Calculated properties

Zr4SbN2S (space group P-6m2) by DFT-r2SCAN => average volume per atom 16.2 Å^3/atom
yttrium cobalt telluride (Y5CoTe2) (space group Pnma, orthorhombic) by r2SCAN+rVV10 => electric field gradient V_zz at Co -2.61 ×10²¹ V/m², Co quadrupolar asymmetry parameter η_Q 0.71, Co quadrupolar coupling constant C_Q (absolute value) 26.5 MHz, highest ν_NQR(Co) 5.37 MHz, electric field gradient V_zz at Te -4.87 ×10²¹ V/m², Te quadrupolar asymmetry parameter η_Q 0.47
Mn-Au compound MnAu4 (space group I4/mmm, tetragonal) by DFT-r2SCAN => N(E_F) 0.33 per eV per atom
Sc-Ni-Pt compound Sc3NiPt2 (space group P4/mmm, tetragonal) by DFT-r2SCAN => intraband plasma frequency 6.60 eV, r.m.s. Fermi speed 6.95 ×10⁵ m/s, ρ_0 × λ 8.13 ×10⁻¹⁶ Ω m², ω_p,min 6.49 eV, maximum plasma energy ħω_p 6.65 eV, best-axis ρλ 8.01 ×10⁻¹⁶ Ω m²
Sr3CaAu4 (space group Im-3m) by DFT-r2SCAN => E_form -0.76 eV per atom
EuI2·2H2O (space group C2/c, monoclinic) by DFT-r2SCAN => electron effective mass along the b axis 0.30 m_0, electron effective mass along a direction 22° from [001] 0.31 m_0, electron effective mass m_e* at 13° to [101] 0.34 m_0
barium gold tin silicide (BaAu2SnSi) (space group P4/nmm, tetragonal) by DFT-r2SCAN => single-crystal elastic constant C11 110 GPa, single-crystal elastic constant C12 49.7 GPa, single-crystal elastic constant C13 63.4 GPa, single-crystal elastic constant C33 110 GPa, single-crystal elastic constant C44 37.6 GPa, single-crystal elastic constant C66 32.7 GPa
lanthanum palladium platinum antimonide (LaPdPtSb2) (space group P4/nmm, tetragonal) by DFT-r2SCAN => bandgap calculated with spin–orbit coupling (SOC) 0.00 eV